Computed values

1. Y2ZrN3 (P-3m1, no. 164): r2SCAN meta-GGA density 6.33 g/cm³, cohesive energy 6.68 eV/atom, states at Fermi level 0.177 per eV per atom
2. Mg2RhGa (Fm-3m, no. 225): r2SCAN meta-GGA density 5.76 g/cm³, energy above competing phases 174 meV/atom, cohesive energy 3.25 eV/atom, states at Fermi level 0.37 per eV per atom
3. ZnAl2SiN4 (Pnma): r2SCAN meta-GGA density 4.02 g/cm³, cohesive energy 5.34 eV/atom
4. Sr14Ti15SnO45 (P4, no. 75), without spin polarization: HSE06 hybrid DFT density 5.16 g/cm³
5. MnCo10Al9 (P21/m): r2SCAN meta-GGA density 6.46 g/cm³, energy above competing phases 8 meV/atom, cohesive energy 4.63 eV/atom, states at Fermi level 0.26 per eV per atom
6. Mn3V3O8 (C2/m): r2SCAN meta-GGA density 4.84 g/cm³, energy above competing phases 3 meV/atom, cohesive energy 5.69 eV/atom
7. Sc7Zr11HgB34Bi (P3m1): DFT (PBEsol) density 6.01 g/cm³, energy above competing phases 21 meV/atom, states at Fermi level 0.22 per eV per atom
8. Fe8AuB8 (Pmmn, no. 59): r2SCAN meta-GGA density 8.25 g/cm³, energy above competing phases 27 meV/atom, cohesive energy 5.53 eV/atom, states at Fermi level 0.45 per eV per atom